Computed values

amorphous 1:3:2 indium-gallium-zinc oxide, O atom (of a hydroxyl; neighbours Ga at 1.84 Å (which has 4 O), In at 2.17 Å (6 O); H at 0.997 Å; 1.0 Å from the defect) at interstitial H (charge +1; as a hydroxyl; nearest metals Zn at 2.4 Å, Ga at 2.4 Å, In at 2.7 Å, Zn at 3.1 Å and In at 3.1 Å)
functional: HSE06 ΔSCF on r2SCAN geometries
remark: a learned potential made the glass; without the cell's charged background, about 0.2 eV higher per unit of positive charge
O 1s chemical shift in binding energy, referenced to the average of all O sites in the defect-free film: 1.24 eV

parallel-aligned BN homobilayer undergoing in-plane interlayer translation from Ab Bc to Ab Ca registry, at +1% biaxial strain, sites lettered from the bottom, anions in capitals
functional: LDA
remark: not checked against measurements
shear domain-wall energy per unit length in the FK model: 0.755 eV/nm
tensile domain-wall energy per unit length in the FK model: 1.200 eV/nm
tensile domain wall width (Frenkel-Kontorova model): 10.17 nm

clean (100)-oriented TiN surface, pivalic acid adsorbed, 1.16 nm² cell, gas at 10 Pa
functional: transition-state theory on rev-vdW-DF2//r2SCAN+rVV10
remark: not checked against measurements
log10(equilibrium coverage) of the molecularly adsorbed species at 250 °C, as a fraction of sites and with reactions neglected: -2.8

N substituting for O in an orthorhombic Hf0.5Zr0.5O2 stack between TiN(111) electrodes with 5.6 nm⁻² excess O, 4.0 Å from the electrode's outer plane at interface 1, in the orthorhombic Hf0.5Zr0.5O2, at a site bonded to 2 Hf + 1 Zr, 6.3×10¹³ per cm²
functional: HSE06
remark: one site in one model; run without spin; not checked against measurements
formation energy at the Fermi energy of the electrode, using N2 and O2 molecules as chemical potential references: 2.50 eV

bond-breaking step BH3* → BH2* + H* on chlorine-precovered molybdenum (110), 5.3 Cl nm⁻², 1.12 nm² cell
functional: harmonic transition-state theory on r2SCAN+rVV10//rev-vdW-DF2
remark: the same calculation in rev-vdW-DF2 missed its lab check on clean surfaces' barriers; any barrier to entering the layer is left out
log10(reaction probability per collision from the gas) at 300 °C, site blocking by the layer ignored: 0.0

gaseous Mo(iPr)F5, name: pentafluoro(isopropyl)molybdenum
functional: ωB97M-V//ωB97X-D3(BJ)
remark: not checked against measurements; DFT may falsely share the charge between the ion's pieces
IP_ad (cation is a complex of weakly interacting fragments): 7.71 eV

atomic Cl adsorbed on Ru(0001)
functional: r2SCAN+rVV10//rev-vdW-DF2
remark: the same calculation in rev-vdW-DF2 missed its lab check
adsorption energy E_ads (negative = bound): -4.20 eV
formation energy with HCl(g) and H2(g) as reference states: -1.93 eV

W(110) with an adlayer of O atoms, 1.14 nm² cell
functional: optB88-vdW//rev-vdW-DF2
remark: the surface itself rearranges; at best metastable in rev-vdW-DF2
mean reaction energy per adsorbate for forming the adlayer from O2(g), at 19.3 nm⁻²: -3.37 eV